Simulation summary

mBEEF run on Fe1 Ge1 Mn1 (Pnma), Si-on-Ge substitution, 25% Si finished: mean density of states in a window of roughly ±0.4 eV centred on EF = 0.365 states/eV per atom, spin polarization near the Fermi level = -29.46 %, net μ_spin per cell = 20.46 μ_B, largest local magnetic moment (spin contribution) = 3.305 μ_B